First-principles data

Compound, System, Theory, Remark, "Second-lowest minority-spin Fe d conduction-band level, mean energy above the VBM [eV]", Bottom of the second-lowest minority-spin Fe d level in the conduction band above the valence band edge [eV], Upper edge of the second-lowest minority-spin Fe d level in the conduction band relative to the VBM [eV], Filling of the second-lowest minority-channel Fe d resonance in the conduction band [%], on-site Fe weight of the 2nd-lowest minority-spin Fe d state in the CB [%]
2H-stacked WS₂ (P63/mmc) in which iron substitutes for 4.17% of the tungsten atoms (impurity density 7.7×10²⁰ cm⁻³), "bulk layered crystal, charge-neutral dopants in a periodic supercell, lattice of the undoped host from r2SCAN+rVV10, local symmetry -6m2, spin-orbit omitted", r²SCAN on r²SCAN+rVV10 geometries, "not checked against measurements; another form is close in energy, and other methods may prefer it; the valence band edge is ill-defined", 1.99, 1.91, 2.08, 0.0, 44